Relaxed structures from a DFT study of V on Si's site at the Frank partial of vacancy type in Si (Fd-3m)

They can include metastable forms and reference structures, such as a clean host or a free molecule. Learned potentials proposed many of the starting structures, and made any amorphous part.

The defect in the dipole's cell (Si615V, net moment 3 μB), relaxed in r2SCAN:
616
Lattice="21.269 -20.057 -2.2998 19.0102 20.057 1.6686 0 0 15.3992" pbc="T T T"
Si 34.013 -6.04 -0.565
Si 33.999 -3.64 -0.568
Si 29.578 -3.13 -0.577
Si 36.239 -2.789 -0.589
Si 36.2 -0.394 -0.584
Si 31.843 -7.056 -0.535
Si 22.99 -13.39 -0.356
Si 23.024 -11.038 -0.364
Si 29.712 -10.608 -0.445
Si 25.253 -10.168 -0.394
Si 25.288 -7.809 -0.399
Si 20.737 -7.301 -0.359
Si 27.478 -6.81 -0.437
Si 20.732 -4.994 -0.36
Si 27.514 -4.432 -0.433
Si 22.935 -4.226 -0.37
Si 18.61 -1.135 -0.383
Si 18.421 -17.28 -0.32
Si 20.697 -16.528 -0.334
Si 20.733 -14.177 -0.333
Si 16.173 -13.321 -0.29
Si 16.194 -10.957 -0.288
Si 18.477 -10.342 -0.325
Si 18.496 -8.023 -0.337
Si 14.02 -6.873 -0.292
Si 14.038 -4.54 -0.331
Si 16.346 -4.166 -0.349
Si 22.79 -1.945 -0.307
Si 11.761 -9.703 -0.188
Si 11.73 -7.316 -0.159
Si 24.91 -1.13 -0.244
Si 24.776 1.137 -0.193
Si 27.024 1.478 -0.154
Si 7.355 -6.049 -0.08
Si 7.388 -3.632 -0.038
Si 9.659 -2.883 -0.045
Si 0.55 0.389 0.036
Si 2.803 -0.384 0.052
Si 7.309 0.437 0.136
Si 9.547 -0.349 0.245
Si 13.19 -1.364 1.27
Si 32.7 -0.443 1.345
Si 39.674 -0.383 1.318
Si 30.339 0.421 1.272
Si 37.419 0.392 1.305
Si 30.697 -6.322 1.388
Si 30.66 -3.895 1.395
Si 32.832 -2.878 1.363
Si 15.469 -1.137 1.424
Si 30.561 2.942 1.397
Si 32.851 3.66 1.393
Si 32.906 6.082 1.424
Si 26.365 -13.266 1.539
Si 26.392 -10.892 1.526
Si 28.574 -9.897 1.484
Si 28.605 -7.513 1.481
Si 24.13 -7.143 1.535
Si 24.14 -4.812 1.542
Si 26.346 -3.884 1.525
Si 19.625 -1.92 1.55
Si 15.444 1.127 1.521
Si 28.557 7.371 1.497
Si 28.522 9.756 1.525
Si 21.85 -17.291 1.586
Si 24.111 -16.495 1.575
Si 17.311 -14.123 1.625
Si 24.135 -14.133 1.565
Si 19.589 -13.424 1.596
Si 19.621 -11.084 1.594
Si 21.876 -10.318 1.566
Si 15.113 -10.083 1.645
Si 21.901 -7.984 1.56
Si 15.111 -7.74 1.628
Si 17.401 -7.236 1.591
Si 17.424 -4.939 1.577
Si 19.644 -4.225 1.568
Si 12.967 -3.649 1.593
Si 26.217 -1.573 1.645
Si 21.77 -1.15 1.6
Si 17.553 1.949 1.591
Si 23.958 4.191 1.643
Si 26.259 4.586 1.635
Si 26.269 6.919 1.608
Si 21.788 8.039 1.647
Si 21.799 10.358 1.649
Si 24.079 10.983 1.616
Si 24.091 13.345 1.628
Si 12.84 -10.627 1.72
Si 27.803 0.288 1.717
Si 21.72 1.151 1.661
Si 23.865 1.918 1.742
Si 17.364 4.226 1.672
Si 12.776 4.417 1.736
Si 19.563 5.005 1.658
Si 19.55 7.312 1.671
Si 14.99 7.806 1.713
Si 15.017 10.167 1.722
Si 17.245 11.042 1.689
Si 17.269 13.395 1.693
Si 19.526 14.185 1.669
Si 19.55 16.536 1.681
Si 21.825 17.29 1.669
Si 8.412 -6.989 1.829
Si 10.658 -6.361 1.791
Si 10.662 -3.944 1.838
Si 12.801 6.794 1.754
Si 10.558 10.595 1.775
Si 3.968 -3.551 1.917
Si 6.24 -2.802 1.904
Si 10.693 3.141 1.933
Si 6.226 3.655 1.938
Si 6.237 6.048 1.912
Si 8.417 7.046 1.878
Si 6.188 -0.39 2.034
Si 3.947 0.404 1.987
Si 3.988 2.796 1.95
Si 10.567 0.677 2.227
Si 12.613 -0.117 3.137
Si 36.254 -2.79 3.247
Si 36.269 -0.396 3.208
Si 34.016 0.401 3.19
Si 31.848 -7.062 3.306
Si 34.019 -6.045 3.28
Si 34.017 -3.646 3.269
Si 29.499 -3.166 3.326
Si 34.005 2.823 3.297
Si 36.281 3.567 3.278
Si 29.711 -10.606 3.406
Si 27.455 -6.856 3.42
Si 27.509 -4.505 3.437
Si 16.468 -1.898 3.369
Si 14.233 1.584 3.44
Si 29.652 4.022 3.381
Si 29.632 6.428 3.405
Si 31.875 7.046 3.365
Si 18.425 -17.279 3.526
Si 20.7 -16.529 3.514
Si 20.733 -14.179 3.517
Si 22.988 -13.395 3.494
Si 23.019 -11.046 3.487
Si 18.489 -10.329 3.525
Si 25.245 -10.185 3.457
Si 18.506 -8.012 3.512
Si 25.274 -7.834 3.456
Si 20.746 -7.292 3.489
Si 20.744 -4.984 3.488
Si 14.039 -4.54 3.519
Si 16.346 -4.166 3.501
Si 22.95 -4.215 3.475
Si 22.817 -1.93 3.506
Si 18.613 -1.136 3.466
Si 24.949 -1.129 3.539
Si 18.561 1.163 3.519
Si 25.179 7.781 3.538
Si 25.173 10.125 3.532
Si 27.445 10.682 3.467
Si 16.2 -13.298 3.56
Si 16.209 -10.94 3.562
Si 14.021 -6.873 3.558
V 29.137 -0.608 3.587
Si 24.955 1.131 3.631
Si 20.705 1.935 3.575
Si 27.355 3.706 3.561
Si 13.977 3.867 3.636
Si 20.661 4.241 3.577
Si 16.166 4.819 3.607
Si 22.878 4.962 3.568
Si 16.159 7.146 3.629
Si 22.892 7.261 3.568
Si 18.385 7.995 3.601
Si 18.399 10.328 3.608
Si 20.653 11.098 3.58
Si 20.675 13.438 3.588
Si 16.121 14.136 3.622
Si 22.953 14.142 3.562
Si 16.134 16.501 3.623
Si 18.394 17.297 3.608
Si 11.762 -9.701 3.663
Si 11.731 -7.315 3.692
Si 11.664 7.488 3.692
Si 11.697 9.877 3.692
Si 13.873 10.887 3.652
Si 13.892 13.267 3.651
Si 7.355 -6.048 3.77
Si 7.387 -3.632 3.812
Si 9.658 -2.883 3.805
Si 27.252 1.391 3.761
Si 9.558 6.317 3.803
Si 2.804 -0.383 3.9
Si 0.553 0.389 3.88
Si 7.362 2.872 3.867
Si 9.546 3.887 3.852
Si 7.307 0.437 3.984
Si 9.544 -0.349 4.094
Si 30.867 0.527 4.966
Si 13.188 -1.364 5.119
Si 33.002 -0.415 5.144
Si 37.426 0.393 5.147
Si 30.716 -3.951 5.181
Si 32.878 -2.865 5.192
Si 39.679 -0.381 5.164
Si 32.917 3.706 5.247
Si 28.576 -9.898 5.342
Si 28.614 -7.515 5.335
Si 30.728 -6.359 5.254
Si 15.467 -1.137 5.271
Si 30.666 2.985 5.293
Si 32.941 6.112 5.274
Si 28.559 7.376 5.349
Si 21.851 -17.29 5.437
Si 24.111 -16.495 5.426
Si 24.136 -14.132 5.416
Si 19.596 -13.422 5.449
Si 26.365 -13.266 5.392
Si 19.622 -11.083 5.446
Si 26.394 -10.892 5.379
Si 21.875 -10.321 5.417
Si 21.894 -7.989 5.413
Si 17.403 -7.235 5.44
Si 24.12 -7.154 5.387
Si 17.428 -4.937 5.425
Si 24.121 -4.828 5.4
Si 19.649 -4.223 5.415
Si 26.315 -3.909 5.367
Si 12.967 -3.65 5.443
Si 19.648 -1.917 5.388
Si 21.8 -1.151 5.432
Si 15.442 1.128 5.37
Si 17.552 1.949 5.438
Si 28.523 9.759 5.376
Si 17.321 -14.118 5.477
Si 15.115 -10.082 5.495
Si 15.112 -7.739 5.478
Si 26.083 -1.616 5.495
Si 21.768 1.15 5.482
Si 23.93 1.902 5.543
Si 17.364 4.227 5.52
Si 23.965 4.18 5.484
Si 26.263 4.577 5.478
Si 19.564 5.005 5.505
Si 26.274 6.913 5.454
Si 19.549 7.312 5.519
Si 21.788 8.039 5.496
Si 21.798 10.359 5.498
Si 17.245 11.042 5.538
Si 24.079 10.984 5.465
Si 24.09 13.345 5.478
Si 17.27 13.395 5.541
Si 19.526 14.186 5.518
Si 19.55 16.537 5.528
Si 21.825 17.291 5.517
Si 12.841 -10.628 5.571
Si 10.657 -6.361 5.641
Si 12.774 4.417 5.586
Si 12.8 6.795 5.604
Si 14.989 7.806 5.563
Si 15.017 10.166 5.57
Si 10.56 10.592 5.623
Si 8.411 -6.988 5.679
Si 10.661 -3.943 5.688
Si 8.416 7.047 5.73
Si 3.968 -3.55 5.766
Si 6.24 -2.801 5.754
Si 27.728 0.069 5.766
Si 3.947 0.405 5.837
Si 3.987 2.797 5.8
Si 10.692 3.141 5.783
Si 6.225 3.655 5.789
Si 6.236 6.048 5.763
Si 6.187 -0.389 5.884
Si 10.565 0.676 6.077
Si 29.782 -0.684 6.753
Si 12.612 -0.118 6.987
Si 34.03 -6.051 7.129
Si 34.033 -3.653 7.106
Si 29.61 -3.161 7.094
Si 36.27 -2.791 7.099
Si 36.337 -0.396 7.089
Si 34.122 0.413 7.063
Si 36.304 3.575 7.133
Si 31.864 -7.08 7.169
Si 16.475 -1.897 7.211
Si 34.04 2.83 7.151
Si 29.639 4.029 7.219
Si 31.875 7.044 7.213
Si 22.994 -13.388 7.345
Si 23.026 -11.036 7.338
Si 29.714 -10.611 7.261
Si 25.255 -10.167 7.308
Si 25.289 -7.808 7.305
Si 20.736 -7.3 7.341
Si 27.481 -6.806 7.267
Si 20.731 -4.993 7.341
Si 27.517 -4.426 7.278
Si 16.348 -4.165 7.349
Si 22.932 -4.223 7.329
Si 18.622 -1.136 7.303
Si 14.23 1.584 7.288
Si 29.628 6.433 7.259
Si 27.444 10.683 7.317
Si 18.437 -17.276 7.384
Si 20.708 -16.524 7.369
Si 20.739 -14.174 7.37
Si 16.184 -13.317 7.409
Si 16.198 -10.954 7.413
Si 18.48 -10.34 7.375
Si 18.497 -8.021 7.364
Si 14.021 -6.873 7.408
Si 14.04 -4.539 7.368
Si 22.779 -1.941 7.373
Si 24.892 -1.125 7.431
Si 18.581 1.164 7.353
Si 20.731 1.932 7.398
Si 27.343 3.675 7.391
Si 20.663 4.239 7.422
Si 22.879 4.955 7.409
Si 22.894 7.256 7.411
Si 25.18 7.777 7.382
Si 18.384 7.995 7.45
Si 25.172 10.122 7.38
Si 20.652 11.099 7.428
Si 20.675 13.438 7.437
Si 22.952 14.144 7.411
Si 11.76 -9.703 7.513
Si 11.73 -7.316 7.541
Si 24.896 1.142 7.506
Si 13.977 3.867 7.485
Si 16.166 4.819 7.456
Si 16.158 7.147 7.478
Si 11.664 7.488 7.543
Si 11.698 9.877 7.543
Si 18.398 10.328 7.457
Si 13.875 10.885 7.502
Si 13.897 13.262 7.497
Si 16.123 14.137 7.471
Si 16.139 16.501 7.468
Si 18.398 17.299 7.457
Si 7.353 -6.047 7.62
Si 7.386 -3.631 7.662
Si 9.657 -2.882 7.655
Si 0.553 0.39 7.732
Si 27.184 1.364 7.655
Si 7.361 2.872 7.718
Si 9.546 3.887 7.703
Si 9.558 6.317 7.654
Si 2.804 -0.382 7.751
Si 7.304 0.437 7.837
Si 9.543 -0.348 7.946
Si 30.723 0.365 8.789
Si 32.959 -0.424 8.93
Si 30.732 -3.892 9.039
Si 32.907 -2.865 9.032
Si 13.197 -1.365 8.968
Si 39.7 -0.382 9.031
Si 37.461 0.396 9.021
Si 30.718 -6.328 9.084
Si 15.478 -1.137 9.119
Si 30.62 2.917 9.086
Si 32.888 3.664 9.086
Si 32.92 6.085 9.121
Si 26.366 -13.263 9.242
Si 26.395 -10.887 9.228
Si 28.575 -9.889 9.188
Si 28.613 -7.5 9.181
Si 24.123 -7.145 9.235
Si 24.124 -4.817 9.245
Si 26.315 -3.872 9.22
Si 19.62 -1.922 9.243
Si 15.449 1.128 9.21
Si 28.554 7.376 9.2
Si 28.52 9.759 9.228
Si 21.85 -17.29 9.293
Si 24.111 -16.494 9.279
Si 17.313 -14.123 9.327
Si 24.136 -14.131 9.268
Si 19.591 -13.424 9.298
Si 19.62 -11.085 9.295
Si 21.874 -10.319 9.266
Si 15.108 -10.09 9.345
Si 21.896 -7.987 9.262
Si 15.106 -7.745 9.328
Si 17.396 -7.24 9.291
Si 17.42 -4.943 9.276
Si 19.639 -4.228 9.267
Si 12.968 -3.649 9.292
Si 21.764 -1.153 9.292
Si 21.728 1.147 9.338
Si 17.56 1.947 9.273
Si 23.955 4.182 9.334
Si 26.258 4.563 9.315
Si 26.27 6.903 9.296
Si 21.787 8.037 9.34
Si 21.798 10.358 9.346
Si 24.077 10.987 9.311
Si 24.088 13.348 9.326
Si 12.834 -10.638 9.419
Si 26.083 -1.581 9.37
Si 23.876 1.908 9.413
Si 17.364 4.225 9.367
Si 12.776 4.417 9.437
Si 19.563 5.003 9.351
Si 19.549 7.311 9.366
Si 14.99 7.805 9.413
Si 15.018 10.166 9.42
Si 17.246 11.042 9.389
Si 17.271 13.395 9.391
Si 19.527 14.186 9.368
Si 19.551 16.537 9.379
Si 21.826 17.291 9.368
Si 8.411 -6.986 9.529
Si 10.657 -6.361 9.49
Si 10.662 -3.943 9.537
Si 12.801 6.795 9.455
Si 10.567 10.579 9.484
Si 3.966 -3.55 9.618
Si 6.238 -2.801 9.605
Si 10.693 3.141 9.633
Si 6.224 3.654 9.64
Si 6.236 6.046 9.614
Si 8.417 7.044 9.583
Si 6.182 -0.389 9.737
Si 27.706 0.117 9.658
Si 3.938 0.404 9.693
Si 3.985 2.796 9.652
Si 10.571 0.676 9.926
Si 29.711 -0.677 10.661
Si 12.62 -0.115 10.834
Si 36.267 -2.788 10.949
Si 36.292 -0.393 10.923
Si 34.056 0.409 10.893
Si 31.853 -7.053 11.011
Si 34.028 -6.046 10.978
Si 34.034 -3.649 10.963
Si 29.586 -3.146 10.955
Si 34.019 2.825 10.999
Si 36.291 3.569 10.981
Si 29.621 3.986 11.047
Si 29.713 -10.605 11.106
Si 27.478 -6.804 11.115
Si 27.509 -4.426 11.124
Si 16.472 -1.899 11.068
Si 14.244 1.584 11.135
Si 29.622 6.407 11.095
Si 31.866 7.03 11.061
Si 18.415 -17.28 11.237
Si 20.695 -16.53 11.219
Si 20.731 -14.179 11.219
Si 22.989 -13.39 11.195
Si 23.023 -11.038 11.187
Si 18.477 -10.342 11.225
Si 25.253 -10.167 11.157
Si 18.495 -8.023 11.213
Si 25.288 -7.807 11.153
Si 20.734 -7.302 11.19
Si 20.729 -4.995 11.189
Si 14.038 -4.541 11.219
Si 16.344 -4.167 11.2
Si 22.93 -4.222 11.178
Si 22.754 -1.942 11.227
Si 18.618 -1.138 11.167
Si 18.554 1.162 11.205
Si 27.318 3.685 11.247
Si 25.173 7.783 11.221
Si 25.17 10.127 11.224
Si 27.442 10.686 11.166
Si 16.178 -13.321 11.259
Si 16.195 -10.958 11.262
Si 14.019 -6.875 11.258
Si 24.858 -1.118 11.28
Si 20.696 1.934 11.251
Si 13.98 3.866 11.334
Si 20.655 4.24 11.271
Si 16.169 4.818 11.305
Si 22.871 4.96 11.259
Si 16.16 7.146 11.328
Si 22.888 7.26 11.261
Si 18.386 7.994 11.299
Si 18.399 10.328 11.308
Si 20.653 11.098 11.278
Si 20.674 13.438 11.288
Si 16.128 14.135 11.324
Si 22.951 14.143 11.262
Si 16.144 16.499 11.322
Si 18.402 17.298 11.31
Si 11.759 -9.705 11.361
Si 11.729 -7.318 11.39
Si 24.839 1.147 11.371
Si 11.667 7.483 11.398
Si 11.703 9.87 11.4
Si 13.878 10.884 11.354
Si 13.902 13.262 11.35
Si 7.354 -6.048 11.47
Si 7.387 -3.631 11.512
Si 9.658 -2.883 11.504
Si 27.113 1.39 11.507
Si 9.56 6.314 11.505
Si 2.799 -0.383 11.614
Si 0.545 0.389 11.604
Si 7.363 2.871 11.568
Si 9.547 3.885 11.553
Si 7.308 0.436 11.685
Si 9.546 -0.349 11.793
Si 30.699 0.377 12.656
Si 13.192 -1.363 12.817
Si 32.925 -0.422 12.791
Si 30.712 -6.319 12.937
Si 30.717 -3.882 12.899
Si 32.892 -2.862 12.884
Si 39.648 -0.38 12.89
Si 37.378 0.391 12.889
Si 30.604 2.92 12.937
Si 32.873 3.66 12.938
Si 28.575 -9.889 13.035
Si 28.612 -7.5 13.028
Si 15.471 -1.137 12.971
Si 32.914 6.08 12.972
Si 28.55 7.37 13.038
Si 21.85 -17.291 13.139
Si 24.111 -16.494 13.126
Si 24.136 -14.131 13.116
Si 19.583 -13.429 13.148
Si 26.365 -13.263 13.089
Si 19.616 -11.089 13.145
Si 26.394 -10.887 13.076
Si 21.872 -10.322 13.116
Si 21.894 -7.989 13.11
Si 17.397 -7.24 13.141
Si 24.121 -7.145 13.083
Si 17.42 -4.942 13.126
Si 24.124 -4.818 13.093
Si 19.64 -4.228 13.118
Si 26.312 -3.869 13.069
Si 12.967 -3.649 13.142
Si 19.63 -1.923 13.105
Si 15.448 1.128 13.068
Si 17.559 1.948 13.136
Si 26.258 6.931 13.141
Si 28.52 9.755 13.071
Si 17.302 -14.13 13.178
Si 15.108 -10.089 13.194
Si 15.107 -7.745 13.177
Si 26.064 -1.578 13.205
Si 21.777 -1.153 13.161
Si 21.685 1.147 13.191
Si 17.365 4.226 13.219
Si 23.941 4.191 13.187
Si 26.236 4.604 13.151
Si 19.564 5.004 13.205
Si 19.55 7.311 13.218
Si 21.788 8.038 13.194
Si 21.798 10.358 13.197
Si 17.246 11.042 13.241
Si 24.079 10.982 13.162
Si 24.09 13.344 13.177
Si 17.27 13.396 13.247
Si 19.526 14.186 13.221
Si 19.548 16.537 13.235
Si 21.823 17.291 13.222
Si 12.834 -10.635 13.269
Si 10.657 -6.361 13.34
Si 23.818 1.918 13.261
Si 12.778 4.413 13.287
Si 12.804 6.79 13.307
Si 14.992 7.805 13.264
Si 15.019 10.167 13.273
Si 10.562 10.596 13.327
Si 8.412 -6.989 13.378
Si 10.662 -3.944 13.387
Si 8.418 7.048 13.43
Si 3.968 -3.552 13.468
Si 6.24 -2.802 13.455
Si 27.673 0.129 13.473
Si 3.951 0.404 13.542
Si 3.989 2.797 13.502
Si 10.695 3.139 13.483
Si 6.226 3.656 13.49
Si 6.238 6.049 13.463
Si 6.19 -0.39 13.586
Si 10.569 0.675 13.776
Si 29.661 -0.641 14.527
Si 12.616 -0.117 14.686
Si 33.909 0.394 14.818
Si 36.27 3.559 14.834
Si 16.466 -1.898 14.918
Si 33.988 2.815 14.86
Si 29.611 4.009 14.895
Si 29.618 6.42 14.941
Si 31.864 7.034 14.91
Si 14.238 1.582 14.989
Si 27.444 10.681 15.015
Si 18.56 1.165 15.069
Si 20.704 1.936 15.124
Si 27.303 3.755 15.076
Si 20.658 4.242 15.127
Si 22.874 4.963 15.119
Si 22.89 7.262 15.116
Si 25.177 7.78 15.084
Si 25.172 10.124 15.08
Si 20.654 11.097 15.129
Si 20.676 13.437 15.138
Si 22.953 14.141 15.112
Si 13.979 3.865 15.186
Si 16.168 4.818 15.157
Si 16.16 7.145 15.179
Si 11.665 7.488 15.243
Si 18.387 7.994 15.151
Si 11.698 9.879 15.244
Si 18.4 10.327 15.158
Si 13.874 10.889 15.204
Si 13.892 13.269 15.205
Si 16.119 14.14 15.176
Si 16.129 16.505 15.181
Si 18.39 17.299 15.165
Si 7.364 2.871 15.416
Si 9.548 3.886 15.401
Si 9.56 6.316 15.352
